Within r2SCAN, P substituting for Ni at the Σ11 (113)[1-10] symmetric tilt grain boundary in fluorite NiSi2 (one solute atom per 0.72 nm²) (remark: not checked against measurements) is found to have a segregation energy from a substitutional site in bulk NiSi2 (negative if bound) (most stable site) of -1.52 eV.